At the HSE06 level, MnFeGaO₄ [Imma] shows an Eg^HSE06 of 1.67 eV. At the r2SCAN+rVV10 level, Cs2(OH)2·H2O [Pmm2] shows a mean atomic volume of 15 A^3/atom. At the r²SCAN level, GeO [R3m] shows an electronic part of the relative permittivity at the r²SCAN level of 6.22. At the r²SCAN level, Cs₃PO₃S [Pnma] shows a mean atomic volume of 25 A^3/atom.